Calculated properties

adsorbate-free amorphous HfO$_{2}$, reaction Mo(PhEt)2 → Mo(PhEt)* + PhEt (Mo(PhEt)2 = bis(ethylbenzene)molybdenum), cell footprint 1.19 nm², gas pressure set to 10 Pa; transition-state theory on HSE06-D3(BJ)//r2SCAN+rVV10 (remark: r2SCAN+rVV10 missed its lab check on sticking probabilities; a higher saddle may lie on the way; a lower path may exist; an unconfirmed saddle; an upper limit; crowded by its periodic images; its electronic state is in doubt; one patch of a glass that a learned potential made); log10 of the net rate per site in s⁻¹, ignoring competing reactions (150 °C) -10.6; log10 of the net rate per site in s⁻¹, ignoring competing reactions (250 °C) -6.2; log10 of the net rate per site in s⁻¹, ignoring competing reactions (350 °C) -3.7; log10 of the net rate per site in s⁻¹, ignoring competing reactions (450 °C) -3.4